Simulation summary

Q: What does DFT-HSE06 give for Si-site vanadium in 4H-SiC in P63mc (4H polytype, charge -1, spin 1, on the quasi-cubic site of Si, about C3v symmetry, nucleus: Si with 4 C at 1.84 to 1.90 Å, 3.09 Å from the atom with the most spin, mean of 6 alike) (remark: the isotropic part lacks core polarization)?
A: The ²⁹Si HFC Axx (principal value of smallest magnitude) is -14.3 MHz, the intermediate-magnitude principal value of the ²⁹Si hyperfine tensor is -14.5 MHz and the ²⁹Si HF tensor principal value Aii (largest in magnitude) is -17.2 MHz.

Q: What does DFT-HSE06 give for Re in an interstitial position in diamond cubic Si (charge 0, spin 1/2, about D2 symmetry, nucleus: Si with 4 Si at 2.35 to 2.36 Å, 4.5 Å from the atom with the most spin, mean of 4 alike, the lower in axial coupling's size of 2 such) (remark: the isotropic part lacks core polarization)?
A: The ²⁹Si HFC Axx (principal value of smallest magnitude) is -11.1 MHz, the intermediate-magnitude principal value of the ²⁹Si hyperfine tensor is -11.8 MHz and the ²⁹Si HF tensor principal value Aii (largest in magnitude) is -12.9 MHz.

Task: estimate the DFT-HSE06 result for a Si vacancy defect paired with Ge-site Sn in zinc-blende Si0.5Ge0.5 (an ordered alloy, charge -1, spin 1/2, about Cs symmetry, nucleus: Si with 3 Ge at 2.39 to 2.45 Å and 1 Sn at 2.73 Å, 4.25 Å from the atom with the most spin) (remark: sensitive to the k-mesh; rough, as it's sensitive to the k-mesh; the isotropic part lacks core polarization).
Answer: ²⁹Si HFC Axx (principal value of smallest magnitude) 39.7 MHz, intermediate-magnitude principal value of the ²⁹Si hyperfine tensor 40.0 MHz and ²⁹Si HF tensor principal value Aii (largest in magnitude) 50.6 MHz